Calculated properties

BEEF-vdW predicts that hexagonal ZrWS4 [P-6m2, hexagonal] has a volume per atom of 21.6 Å³/atom. LDA predicts that CdIn2SiAs2P2 [Fmm2] has a volume per atom of 24.0 Å³/atom. PBEsol predicts that tetragonal HfZrIn [P4/nmm, tetragonal] has a volume per atom of 22.4 Å³/atom. HSEsol predicts that LiGaSeS [I212121] (+0.75% biaxial strain in the (001) plane) has a volume per atom of 21.1 Å³/atom.